| Crystal | Symmetry | Case | Theory | ⟨d(N–O)⟩ over 2 O neighbors of the defect N [Å] |
|---|---|---|---|---|
| HfO₂ | #29 | Mg on the Hf site next to N on the O site, defect charge +2, O site with CN = 3, C1 point symmetry | HSE06 at r²SCAN's lattice | 1.340 |